crystal & system & theory & remark & log10 reaction rate (s⁻¹ per free site, from the gas, 1 Torr, 100 °C) & log10 reaction rate (s⁻¹ per free site, from the gas, 1 Torr, 200 °C) & log10 reaction rate (s⁻¹ per free site, from the gas, 1 Torr, 300 °C) & log10 reaction rate (s⁻¹ per free site, from the gas, 1 Torr, 400 °C) & log_10 k(100 °C) for barrier crossing by the adsorbed reactant (k in s⁻¹) & log_10 k(200 °C) for barrier crossing by the adsorbed reactant (k in s⁻¹) \\
\hline
α-cristobalite SiO2(101) surface with 4.9 single silanol groups/nm² & reaction O-WCl5* + NH3 → O-WCl4(NH2)* + HCl (co-reactant's ligand exchange; following O-H* + WCl6 → O-WCl5* + HCl; the grafted W is bonded to one O of the surface), 1.63 nm² cell & transition-state theory on HSE06-D3(BJ)//r2SCAN+rVV10 & r2SCAN+rVV10 missed its lab check on barriers & -4.0 & -2.6 & -1.6 & -0.9 & -2.5 & 0.7 \\